First-principles data

orthorhombic VMn3Li2O8 (space group Cmc21)
functional: PBE+U
net magnetic moment: 0.86 μB per atom